Calculated properties

Task: estimate the PET-OMAD-S (machine-learned potential) result for Ca2Nb2O7 (space group C2/m).
Answer: bulk modulus B 91 GPa

Task: estimate the DFT-HSE06 result for TiV2C (space group Cmcm).
Answer: bulk modulus B 240 GPa

Task: estimate the DFT-PBEsol result for the Ba-Au-Pb compound Ba₂Au₃Pb (space group No. 25).
Answer: bulk modulus B 43 GPa

Q: What does DFT-PBEsol give for the Mg-Sc-Ni compound MgSc₂Ni (space group No. 123)?
A: The bulk modulus B is 65 GPa.